{"formula": "amorphous SiO2 on monolayer MoS2", "case": "S atom (bonded to 3 Mo at 2.35 to 2.36 Å; 1.0 Å from the defect's centre; 1.6 Å into the monolayer MoS2 from the interface) at an S vacancy (charge 0; 1.5 Å into the monolayer MoS2 from the interface) in a stack", "xc": "HSE06 on HSE06+D3(BJ) geometries", "remark": "one small model of the interface; includes a wider rearrangement of the stack; atoms move off their sites", "IAO atomic charge of sulfur in the electronic ground state [e]": -0.17}
{"formula": "HfO2/SiO2 on Si0.75Ge0.25(001) strained to Si", "case": "added S atom (bonded to 1 Si at 2.06 Å and 1 Ge at 2.31 Å with an angle of 96°; 0.1 Å into the Si0.75Ge0.25 from the Si0.75Ge0.25/SiO2 interface at the channel's upper face) at a Si dangling bond (backed by one Ge, one O and one Si) with added S (charge +1; at the Si0.75Ge0.25/SiO2 interface at the channel's upper face) in a stack", "xc": "HSE06", "remark": "one small model of the interface; the alloy is an ordered stand-in; the defect has rebonded away from its first site", "IAO atomic charge of sulfur in the electronic ground state [e]": -0.36}
{"formula": "single-layer MoS2 with an amorphous Al2O3 overlayer", "case": "added S atom (bonded to 3 Al at 2.23 to 2.38 Å; 1.0 Å into the amorphous Al2O3 from the interface) at S on O's site (charge 0; 1.0 Å into the amorphous Al2O3 from the interface) in a stack", "xc": "HSE06 on HSE06+D3(BJ) geometries", "remark": "one small model of the interface", "IAO atomic charge of sulfur in the electronic ground state [e]": -0.50}